Simulation summary

Compound; Space group; System; Method; Remark; Result
HfZrNbS6; P312, trigonal; two-dimensional crystal, 1L nanosheet; r2SCAN; -; work function Φ 5.46 eV
cubic perovskite TlMnCl3; Pm-3m; Fe substituting for Mn, 1 in 6; HISS; doubtful; theoretical widest gap in the density of states around EF 5.090 eV
ScPbIO6; P312; neutral Sc interstitial, 27-atom cell; r2SCAN; -; "total magnetization of the cell 0.999 μB; maximum local spin moment 0.132 μB"
ZrCr6P4; P-6m2; neutral Zr-on-Cr antisite (11-fold site), 33-atom cell; r2SCAN; -; "density of states N(E) averaged over approximately EF ± 0.4 eV 0.649 states/eV per atom; spin polarization P close to the Fermi level 17.42 %; total magnetization of the cell 17.76 μB; maximum local spin moment 2.097 μB"
Mo2C; P-31m; Cu substituting for Mo, 1 in 18; PET-MAD-S 1.6 (machine-learned potential); -; energy of substitution 1.72 eV
ordered Sc2In0.5Al0.5; -; (11-20) slab, about 7 Å thick, with gallium in place of the outermost aluminum; PBEsol; -; density of states N(E) averaged over approximately EF ± 0.2 eV 1.406 states/eV per atom
Hf4GaGeC2; P-6m2, hexagonal; (11-20) slab, 8.2 Å slab; BEEF-vdW; -; work function Φ 3.65 eV
InAl4PSb4; I-4, tetragonal; (100) slab, 14.4 Å slab; WC; -; ionization potential (IP) 4.81 eV
KLiSO4; P63; -; PBE0; -; "theoretical widest gap in the density of states around EF 8.043 eV; theoretical gap between the highest occupied and lowest unoccupied levels 8.043 eV"
TiVO4; Pca21, orthorhombic; Cr atom occupying a vanadium lattice site (Cr_V), with 25% chromium; r2SCAN; -; "total magnetization of the cell 5 μB; maximum local spin moment 2.466 μB"
tetragonal AgInSe2; -; (110) slab, 10.7 Å slab; LDA; -; E_vac − E_CBM 4.96 eV
CoNiCuAl2; P3m1, trigonal; -; r2SCAN; -; "unit cell dimension a 3.927 Å; c-axis length 4.849 Å"
Ti2FePt; P4/mmm, tetragonal; (110) slab, 10.1 Å slab; HSE06; -; density of states N(E) averaged over approximately EF ± 0.2 eV 0.587 states/eV per atom
MnTe2; P-3m1; sheet, 2 layers; LDA; -; work function Φ 4.91 eV
NbMoSe4; R3m, rhombohedral; neutral interstitial Nb (Nb_i), 24-atom supercell; r2SCAN+D3(BJ); doubtful: the average over energy may be far from the value at the Fermi level itself, and can even change the other way; density of states N(E) averaged over approximately EF ± 0.4 eV 0.406 states/eV per atom
SnPbHgO2Cl2; Cm, monoclinic; -; r2SCAN; -; Debye temperature ΘD from the average sound velocity 165.8 K
Mg3SbAs5; Cc, monoclinic; -; PET-OMAD-S (machine-learned potential); -; bulk modulus B0 53 GPa
rutile GeO2; -; Mo atom occupying a Ge lattice site (Mo_Ge), 1-in-8 replacement; PBEsol; doubtful: the cell isn't fully relaxed; "total magnetization of the cell 1.563 μB; maximum local spin moment 0.875 μB"
Hf4FeZn; P4/mmm; -; r2SCAN; doubtful: a missing or small moment may come from starting with too little spin, or none; "unit cell dimension a 3.174 Å; c-axis length 10.98 Å; ρ 12.53 g/cc; average nearest-neighbour interatomic distance 2.816 Å; average distance from Fe to its 8 nearest neighbors 2.734 Å"
antiperovskite Ti3TlC; -; -; MACE-MPA-0 (machine-learned potential); -; "vL (polycrystal) 5.454 km/s; isotropic aggregate VS 3.166 km/s; Debye temperature ΘD from the average sound velocity 422.6 K"
Fe14CoNi; I4/mmm, tetragonal; -; MEAM (force field); -; bulk modulus B0 180 GPa
SnCd2HgSe4; I-4, tetragonal; -; PET-MAD-S 1.6 (machine-learned potential); -; E_f -0.45 eV atom⁻¹
ZrPbO4; I41/a, tetragonal; -; r2SCAN+rVV10; -; volume 12.1 Å^3/atom
Pb8Sn2S8TeSe; Amm2, orthorhombic; -; PET-MAD-S 1.6 (machine-learned potential); -; E_f -0.60 eV atom⁻¹